Calculated properties

formula, space group, system, functional, remark, result
monoclinic molybdenum tungsten selenide (Mo2WSe6), No. 8, at 0.5 GPa, PET-OMat-S+D3(BJ) (machine-learned potential), without LO-TO splitting, highest optical phonon frequency at Γ 336 cm⁻¹
RuRh3, I4/mmm, -, r2SCAN+D3(BJ)-ATM, -, atomic volume 13.6 A^3/atom
orthorhombic intermetallic V5Co, No. 65, -, r²SCAN, -, minimum optical phonon frequency ω_min at the Γ point (imaginary modes negative) 145.2 cm⁻¹
tetragonal ordered MgSn0.5Si0.5P2, No. 82, -, GGA-PBEsol, -, C13 56.90 GPa; C33 80.27 GPa; C44 41.89 GPa; Poisson's ratio from the Hill-averaged bulk and shear moduli 0.313; polycrystalline P-wave velocity 6.028 km s⁻¹; v_t (polycrystal) 3.146 km s⁻¹
orthorhombic ordered Al0.5Ga0.5P0.25As0.25Sb0.5, No. 38, -, r2SCAN+D4, -, effective mass of electrons 0.15 m_e
Cd4MgSe2Te3, R3m, -, GGA-PBEsol, -, modulus of rigidity (Hill average) 14.03 GPa; Hill-averaged Young's modulus 38.01 GPa; C11 66.12 GPa; C12 33.63 GPa; C13 30.51 GPa
monoclinic SrOCl, No. 12, -, MN15-L, -, calculated smallest direct gap 3.529 eV
monoclinic potassium gold lithium sulfide (K2AuLiS2), No. 12, -, HSE, -, calculated smallest direct gap 3.055 eV; hole effective mass (harmonic mean over directions) 1.421 m_e
monoclinic magnesium niobium oxide (Mg2Nb2O7), No. 12, -, GGA-PBEsol, without LO-TO splitting, highest optical phonon frequency at Γ 909 cm⁻¹
monoclinic ordered Ga2Se2.5S0.5, No. 8, -, rVV10, -, E_f -0.50 eV atom⁻¹
tetragonal intermetallic HfTaIn4, No. 123, +2% biaxial strain in the (001) plane, MS2, -, calculated band gap 0.00 eV
orthorhombic strontium cadmium oxide (Sr2Cd3O5), No. 71, on the lattice of Sr2Zn3O5, r²SCAN, -, minimum optical phonon frequency ω_min at the Γ point (imaginary modes negative) -289.5 cm⁻¹